Computed values

BaN6 (space group P21/m), (010) surface plane, 6.5 Å thin film by HISS (remark: doubtful: it includes the strain energy of another functional's geometry) -> E_surf 0.32 J/m^2
Mo2Nb2O11 (space group R-3m), isolated sheet, layer number N = 1 by PBEsol -> electron affinity χ 6.47 eV
BiMg2N (space group R-3m), (11-20) surface plane, 8.2 Å thin film by PBEsol -> E_surf 1.23 J/m^2
Au2Cu2Sn (space group P4/mbm), (100) surface, 10.4 Å film by LDA -> density of states N(E) averaged over approximately E_F ± 0.2 eV 0.305 states/eV per atom
UV2 (space group Fd-3m), Lu substituting for U, 1 in 8 by r2SCAN -> density of states N(E) averaged over approximately E_F ± 0.4 eV 1.628 states/eV per atom
Cl6CsTaTl (space group P3m1) by LDA -> density of states N(E) averaged over approximately E_F ± 0.4 eV 0.674 states/eV per atom
GaO7ScSi2 (space group C2) by PBEsol -> transverse wave speed c_T in a polycrystalline solid 4.253 km s⁻¹, Debye characteristic temperature from elastic data 639.6 K
W4AlSe8 (space group F-43m), (001) surface, 10.1 Å film by PBEsol -> E_surf 0.45 J/m^2
AuGaZr (space group P3m1) by PBEsol -> density of states N(E) averaged over approximately E_F ± 0.4 eV 0.353 states/eV per atom
SeTeW (space group Pmmn), neutral tellurium-site vacancy (V_Te), 24-atom cell, chemical potentials of the pure elements by rev-vdW-DF2 -> formation enthalpy 2.78 eV
U4Sb4Bi3As (space group I-42m) by PBEsol -> ΔE_f -0.08 eV per atom
Ba2IrO6 (space group Fm-3m), neutral native barium interstitial (Ba_i), 72-site supercell by HSE03 -> density of states N(E) averaged over approximately E_F ± 0.4 eV 0.543 states/eV per atom
U2Ni3Al (space group P63/mmc) by PBEsol -> average volume per atom 14.6 Å³/atom
BiCaRh (space group Pnma), (010) surface plane, 7.0 Å thin film by r2SCAN+SOC (remark: doubtful: it includes the strain energy of another functional's geometry) -> E_surf 0.92 J/m^2
Sc6As4TeS (space group C2/m) by PET-MAD-S 1.6 (machine-learned potential) -> G_H 57.17 GPa, polycrystalline Young's modulus (Hill) 138.5 GPa, highest phonon frequency at q = 0 for the cell used in the calculation 293.6 cm⁻¹, energy of mixing ΔE_mix (reference states: Sc3As2S and Sc3As2Te, both in space group Immm) 4.832 meV per atom, Voigt-Reuss-Hill Poisson ratio ν_VRH 0.211, polycrystalline P-wave velocity 5.680 km s⁻¹
AgAlZr, (100) slab, ca. 11 Å thick, outermost silver exchanged for copper by r2SCAN -> calculated E_g 0.00 eV
Ti3Ru (space group Immm), (010) surface, 6.7 Å film by LDA -> density of states N(E) averaged over approximately E_F ± 0.2 eV 1.405 states/eV per atom
CoIr (space group R-3m) by r2SCAN -> density of states N(E) averaged over approximately E_F ± 0.2 eV 0.983 states/eV per atom, mean magnitude of the group velocity on the Fermi surface 4.073 10⁵ m/s, spin polarization near the Fermi level -27.22 %, largest atomic spin magnetic moment 2.009 μB
Hf4NiGe4 (space group C2/m), (110) surface, 13.8 Å film by BEEF-vdW -> electron work function 4.64 eV
Ir2Zr (space group I41/amd), (001) surface plane, 12.3 Å thin film by MGGAC -> density of states N(E) averaged over approximately E_F ± 0.2 eV 0.698 states/eV per atom
Co8Pt (space group I4/mmm) by HSE06 (remark: doubtful: the cells may be in different spin or electronic states, so their differences needn't come from the stated change) -> density of states N(E) averaged over approximately E_F ± 0.4 eV 0.410 states/eV per atom, spin polarization near the Fermi level -59.00 %, largest atomic spin magnetic moment 2.065 μB
Rb2CuVS4 (space group Fddd), Sn substituting for V, 1 in 4 by HSE06 -> calculated largest E_g near the Fermi energy 1.923 eV, calculated electronic gap between occupied and empty levels 0.000 eV, cell spin magnetic moment 1 μB, largest atomic spin magnetic moment 0.185 μB
Al6Ni5Pt (space group Pmmm), neutral antisite platinum on the aluminum sublattice (Pt_Al) (next to 6 Al, 6 Ni and 2 Pt), 24-atom cell, chemical potentials of the pure elements by SevenNet-l3i5 (machine-learned potential) -> formation enthalpy 0.47 eV
Be2P2Ra (space group I4/mmm), (100) surface plane, 7.5 Å thin film by PBEsol -> calculated minimum direct energy gap 0.321 eV